crystal; case; method; remark; inclination of the molecular tails to the surface normal [°]
(0001) face of bare cobalt; ordered monolayer of the phosphonic acid C18H39O3P (R-PO(OH)2 → RPO3* + H2, R = octadecyl), 1-molecule cell, 3.81 molecules/nm²; rev-vdW-DF2; "this kind of calculation missed its lab check; such tilts were far too large"; 46
bare Rh(111); ordered monolayer of the alcohol C18H38O (R-OH → RO* + ½ H2, R = octadecyl), 4.02 molecules per nm², 1 per cell; rev-vdW-DF2; "this kind of calculation missed its lab check; such tilts were far too large"; 45
unmodified NiAl (110) surface; ordered monolayer of the amine C4H11N (R-NH2 → RNH2*, R = butyl), 1-molecule cell, 4.33 molecules/nm²; rev-vdW-DF2; "this kind of calculation missed its lab check; such tilts were far too large"; 46
unmodified MgO (100) surface; ordered monolayer of the amine C18H39N (R-NH2 → RNH2*, R = octadecyl), 1-molecule cell, 3.79 molecules/nm²; rev-vdW-DF2; "this kind of calculation missed its lab check; such tilts were far too large"; 50
bare Al(111); ordered monolayer of the phosphonic acid C8H19O3P (R-PO(OH)2 → RPO3* + H2, R = octyl), 3.63 molecules per nm², 1 per cell; rev-vdW-DF2; "this kind of calculation missed its lab check; such tilts were far too large"; 48
unmodified GaN (10-10) surface; ordered monolayer of the thiol C10H5F17S (R-SH → RS* + H*, R = 1H,1H,2H,2H-perfluorodecyl, H* on a surface anion), 1-molecule cell, 3.04 molecules/nm²; rev-vdW-DF2; "this kind of calculation missed its lab check; such tilts were far too large"; 42
(111) face of bare platinum; ordered monolayer of the phosphonic acid C18H39O3P (R-PO(OH)2 → RPO3H* + ½ H2, R = octadecyl), 1-molecule cell, 5 molecules/nm²; rev-vdW-DF2; "this kind of calculation missed its lab check; such tilts were far too large; includes a rearrangement of the surface"; 33
unpassivated (010) face of β-Ga2O3; ordered monolayer of the sulfonic acid C18H38O3S (R-SO3H → RSO3* + H*, R = octadecyl, H* on a surface anion), 1-molecule cell, 1.46 molecules/nm²; rev-vdW-DF2; "this kind of calculation missed its lab check; such tilts were far too large"; 75
unmodified AlN (10-10) surface; ordered monolayer of the thiol C10H5F17S (R-SH → RS* + H*, R = 1H,1H,2H,2H-perfluorodecyl, H* on a surface anion), 1-molecule cell, 2.16 molecules/nm²; rev-vdW-DF2; "this kind of calculation missed its lab check; such tilts were far too large"; 57
bare monoclinic ZrO2(001); ordered monolayer of the phosphonic acid C12H27O3P (R-PO(OH)2 → RPO3H* + H*, R = dodecyl, H* on a surface anion), 3.73 molecules per nm², 1 per cell; rev-vdW-DF2; "this kind of calculation missed its lab check; such tilts were far too large; includes a rearrangement of the surface"; 49
bare Ni(111); ordered monolayer of the alcohol C8H18O (R-OH → RO* + ½ H2, R = octyl), 3.85 molecules per nm², 1 per cell; rev-vdW-DF2; "this kind of calculation missed its lab check; such tilts were far too large"; 48
bare rutile SnO2(110); ordered monolayer of the sulfonic acid C6H6O3S (R-SO3H → RSO3* + H*, R = phenyl, H* on a surface anion), 2.33 molecules per nm², 1 per cell; rev-vdW-DF2; "this kind of calculation missed its lab check; sensitive to the slab's thickness; such tilts were far too large"; 60